At the WC level, hafnium zirconium nitride (Hf2ZrN) [Immm, orthorhombic] shows a N(E) within ~0.2 eV of EF of 0.677 states/eV per atom and an average vF of 3.013 10⁵ m/s.
According to r2SCAN meta-GGA, YHfAu4 intermetallic [P4/mmm, tetragonal] has a N(E) within ~0.2 eV of EF of 0.283 states/eV per atom, a direction-averaged ωp of 3.871 eV, an ωp (basal plane) of 4.438 eV, a Drude plasma energy ħω_p along the c axis of 2.358 eV, an orientation-averaged ρλ product of 22.29 10⁻¹⁶ Ω m² and a basal-plane ρλ of 17.03 10⁻¹⁶ Ω m².
At the r2SCAN+SOC level, Co3PtN [Pm-3m] shows a N(E) within ~0.2 eV of EF of 0.818 states/eV per atom, a largest atomic spin magnetic moment of 1.756 μB and a maximum absolute m_orb over all atomic sites of 0.096 μB.
At the MVS level, Ti4Co3Cu intermetallic [Pmmm, orthorhombic] shows a N(E) within ~0.2 eV of EF of 0.671 states/eV per atom, a spin polarization ratio near the Fermi energy of 56.50 % and a largest atomic spin magnetic moment of 1.407 μB.
According to GGA-PBEsol, MgAg4Zn2Ga [P4/mmm] (on the lattice of MgPd4Zn2Ga) has a N(E) within ~0.2 eV of EF of 0.230 states/eV per atom.
At the DFT-LDA level, TaPt intermetallic [P4/mmm, tetragonal] shows a N(E) within ~0.2 eV of EF of 0.574 states/eV per atom, an average vF of 6.193 10⁵ m/s, a direction-averaged ωp of 6.510 eV, an ωp (basal plane) of 6.669 eV, a Drude plasma energy ħω_p along the c axis of 6.180 eV and an orientation-averaged ρλ product of 8.426 10⁻¹⁶ Ω m².
At the WC level, L21 TaNi2Ga shows a N(E) within ~0.2 eV of EF of 0.552 states/eV per atom and an average vF of 3.645 10⁵ m/s.
According to GGA-PBEsol, MgRhPdZn intermetallic [F-43m, cubic] has a N(E) within ~0.2 eV of EF of 0.304 states/eV per atom, an average vF of 6.652 10⁵ m/s, a Hill shear modulus of 68.55 GPa, an aggregate Young's modulus Y (VRH) of 178.4 GPa, a second-order elastic constant C11 of 210.0 GPa and a second-order elastic constant C12 of 119.2 GPa.
According to HSE06 hybrid DFT, Nb5Ti intermetallic [C2/m, monoclinic] has a N(E) within ~0.2 eV of EF of 1.127 states/eV per atom.
According to SCAN, ZnPd5As [P4/mmm] has a N(E) within ~0.2 eV of EF of 0.397 states/eV per atom.
At the GGA-PBEsol level, Al2In [Pmmn] shows a N(E) within ~0.2 eV of EF of 0.457 states/eV per atom, a direction-averaged ωp of 10.49 eV and an orientation-averaged ρλ product of 6.389 10⁻¹⁶ Ω m².
According to r2SCAN meta-GGA, LaRu2SiP [I4mm] has a N(E) within ~0.2 eV of EF of 0.415 states/eV per atom, a direction-averaged ωp of 4.022 eV, an ωp (basal plane) of 3.260 eV, a Drude plasma energy ħω_p along the c axis of 5.223 eV, an orientation-averaged ρλ product of 16.24 10⁻¹⁶ Ω m² and a basal-plane ρλ of 23.34 10⁻¹⁶ Ω m².
At the PBEsol+SOC level, Ag2Te2Se [C2/m] (+1.2% shear strain between [100] and [010]) shows a N(E) within ~0.2 eV of EF of 0.525 states/eV per atom.
According to MS2, NiSn2 intermetallic [Fm-3m, cubic] has a N(E) within ~0.2 eV of EF of 0.386 states/eV per atom.
At the r2SCAN meta-GGA level, PdNiSn4 intermetallic [R-3m, rhombohedral] shows a N(E) within ~0.2 eV of EF of 0.372 states/eV per atom.
At the r2SCAN meta-GGA level, HfPd3 [Pm-3m] (remark: doubtful) shows a N(E) within ~0.2 eV of EF of 0.194 states/eV per atom.